Calculated properties

AuTlAs [Cmce, no. 64] by DFT-HSE06 -> calculated band gap 0.00 eV
Rb2Mn3S4 [Ibam] by DFT-r2SCAN -> density 3.47 g/cm³, energy above competing phases -77 meV/atom, cohesive energy 3.87 eV/atom [lab value: density 3.42 g/cm³ (orthorhombic, Cs2Mn3S4 type, single crystal, X-ray)]
K3Ni6Ge2P4 [Cm, no. 8] by PBEsol, Reuss's bound at 300 K -> Reuss bulk modulus at 300 K by PBEsol 34 GPa
InAlS2 [I4/mcm] by r2SCAN+rVV10 -> net magnetic moment 0.00 μB per atom
pyrochlore Lu2V2O7 by DFT-HSE06 -> formation energy -3.12 eV per atom
Gd2LuPt2 [R-3] by DFT-r2SCAN (remark: the magnetic order is undecided) -> net magnetic moment 3.06 μB per atom
Tl3Mn2As2F13 [C2/m, no. 12] by r2SCAN+U -> density 5.81 g/cm³, energy above competing phases 25 meV/atom
AgIn2Te3I [Cm] by DFT-HSE06 -> calculated least direct gap 1.27 eV
TlOCl [P4/nmm] by DFT-r2SCAN -> volume 17.2 Å³ per atom
ZrCd [P4/mmm, no. 123] by DFT-r2SCAN -> largest atomic moment 0.56 μB, size of the spin polarisation at Fermi level 0.0 %
ZnCrVO4 [Imma, no. 74] by DFT-r2SCAN -> largest altermagnetic splitting 0.00 eV, mean altermagnetic splitting 0.000 eV, lead of the best altermagnetic order over the best other -13.5 meV per magnetic atom
Cs2LiGdBr6 [Fm-3m] by DFT-PBE -> density 4.23 g/cm³, energy above competing phases 3 meV/atom, cohesive energy 3.35 eV/atom
Li2PdGa [F-43m] by DFT-r2SCAN -> density 5.71 g/cm³, energy above competing phases -22 meV/atom, cohesive energy 3.06 eV/atom, states at Fermi level 0.34 per eV per atom
KAg2Br3 [P-4m2] by r2SCAN+rVV10 -> formation energy -0.90 eV per atom
MoReFeB2 [Cmmm] by DFT-r2SCAN -> volume 10.3 Å³ per atom
VO(OH)2 [Imm2, no. 44] by r2SCAN+U+rVV10 -> calculated least direct gap 1.86 eV